ωB97M-V with measured sublimation enthalpies predicts that the reaction Ir(acac)(CO)2(g) + 19/4 O2(g) → Ir(s) + 3 CO2(g) + 4 CO(g) + 7/2 H2O(g) (acac: acetylacetonate) (remark: this method missed its lab check) has an enthalpy of reaction at 298 K of -18.27 eV.
ωB97M(2) with measured sublimation enthalpies gives the overall ALD reaction MoO₂Br₂(g) + 3 CH₃CH(CH₃)OH(g) → Mo(s) + 3 CH₃C(CH₃)O(g) + 2 HBr(g) + 2 H₂O(g) (remark: the same calculation in ωB97M-V missed its lab check) an enthalpy of reaction at 298 K of 1.83 eV.
ωB97M-V with measured sublimation enthalpies gives the reaction Ru(CH2CHCHCH2)(PhEt)(g) + 5 H2(g) → Ru(s) + PhEt(g) + 4 CH4(g) (PhEt: ethylbenzene) (remark: this method missed its lab check) an enthalpy of reaction at 298 K of -5.56 eV.
ωB97M-V with measured sublimation enthalpies and rev-vdW-DF2's formation energy of the solid predicts that the deposition of NbSi₂(s) from NbCl₅(g) and 13/8 Si₂H₆(g), releasing 5/4 SiCl₄(g) and 39/8 H₂(g) (remark: this method missed its lab check) has an enthalpy of reaction at 298 K of -4.11 eV.
CCSD(T) with measured sublimation enthalpies and rev-vdW-DF2's formation energy of the solid gives the reaction Ru(tmm)(CO)3(g) + SiH3CH3(g) → RuSi(s) + 5/3 CH3CCH(g) + 3 CO(g) + 8/3 H2(g) (tmm: trimethylenemethane) an enthalpy of reaction at 298 K of 2.96 eV.
ωB97M-V with measured sublimation enthalpies and rev-vdW-DF2's formation energy of the solid predicts that the reaction 2 Ru(CO)5(g) + Si3H8(g) → Ru2Si3(s) + 10 CO(g) + 4 H2(g) (remark: this method missed its lab check) has an enthalpy of reaction at 298 K of -0.96 eV.
ωB97M(2) with measured sublimation enthalpies gives the reaction Rh(cod)Cp(g) + 13/4 chd(g) → Rh(s) + 65/12 C6H6(g) + 21/4 H2(g) (chd: 1,3-cyclohexadiene, cod: 1,5-cyclooctadiene) (remark: the same calculation in ωB97M-V missed its lab check) an enthalpy of reaction at 298 K of -0.78 eV.
ωB97M(2) with measured sublimation enthalpies and rev-vdW-DF2's formation energy of the solid predicts that the reaction Ni(iPr-amd)2(g) + 2 SiH2I2(g) → NiSi2(s) + 2 CH3CH(CH3)NCCH2(g) + 2 CH3CN(g) + C2H2(g) + 4 H2(g) + 4 HI(g) (iPr-amd: N,N'-diisopropylacetamidinate) (remark: the same calculation in ωB97M-V missed its lab check) has an enthalpy of reaction at 298 K of 8.94 eV.
ωB97M(2) with measured sublimation enthalpies and rev-vdW-DF2's formation energy of the solid gives the reaction 3 Ir(EtCp)(cod)(g) + 5 SiH2I2(g) → Ir3Si5(s) + 3 cyclo[C(CHCH3)CHCHCHCH](g) + 3 CHCCCH(g) + 6 C2H2(g) + 31/2 H2(g) + 10 I(g) (cod: 1,5-cyclooctadiene) (remark: the same calculation in ωB97M-V missed its lab check) an enthalpy of reaction at 298 K of 44.95 eV.
ωB97M(2) with measured sublimation enthalpies and rev-vdW-DF2's formation energy of the solid predicts that the reaction MoF₅(g) + 13/4 SiH₃Cl(g) → MoSi₂(s) + 5/4 SiF₄(g) + 13/4 H₂(g) + 13/4 HCl(g) (remark: the same calculation in ωB97M-V missed its lab check) has an enthalpy of reaction at 298 K of -6.48 eV.
ωB97M-V with measured sublimation enthalpies and rev-vdW-DF2's formation energy of the solid gives the reaction 3 RhF6(g) + 17/2 SiH4(g) → Rh3Si4(s) + 9/2 SiF4(g) + 17 H2(g) (remark: this method missed its lab check) an enthalpy of reaction at 298 K of -61.27 eV.
ωB97M-V with measured sublimation enthalpies and rev-vdW-DF2's formation energy of the solid gives the reaction 1/2 [RhCl(PF3)2]2(g) + 3/2 SiH2Cl2(g) → RhSi(s) + 2 PF3(g) + 1/2 SiCl2(g) + 3 HCl(g) (remark: this method missed its lab check) an enthalpy of reaction at 298 K of 1.15 eV.